With DFT (r2SCAN), we obtain for orthorhombic Ge3SnTe4 (Pmmm) (at 0.5 GPa) a volume of 27.8 Å³ per atom.
Calculations on tetragonal BrOSb (P4/nmm) ((001) biaxial strain, ε = +1.5%) with OFR2 yield a hole mass (harmonic mean over directions) of 0.805 m_e.
Calculations on triclinic C4F2O2Tl (P-1) with DFT-PBEsol (remark: doubtful) yield a hole mass (harmonic mean over directions) of 2.880 m_e.
Calculations on tetragonal Ge4TaZr5 (P4/m) ((001) biaxial strain, ε = -1%) with GAM yield a volume of 18.5 Å³ per atom.
Calculations on rhombohedral AsP3 (R3m) ((0001) biaxial strain, ε = -2.25%) with r2SCAN+D3(BJ) yield a lattice constant a of 3.355 Å, a lattice constant c of 27.71 Å, a density of 3.096 g/cm³, a mean distance to the nearest neighbour of 2.309 Å, a shortest distance from P to its first shell of neighbours of 2.276 Å and a longest distance from P to its first shell of neighbours of 2.341 Å.
Calculations on hexagonal Co3CuHf2 (P63/mmc) with hybrid DFT (HSE06) yield a density of states within about 0.4 eV of the Fermi level of 0.540 states/eV per atom, a spin polarisation near the Fermi level of -13.64 % and a largest spin moment on one atom of 1.903 μB.
With DFT (r2SCAN), we obtain for hexagonal Mo2PtSe2Te4 (P-6m2) (remark: doubtful: it includes the strain energy of another functional's geometry) a formation energy of -0.18 eV per atom.
Calculations on orthorhombic FeH4Na2 (Fmmm) (spin spiral with a rotation angle of 120°) with DFT (r2SCAN) (remark: doubtful) yield a volume of 9.8 Å³ per atom.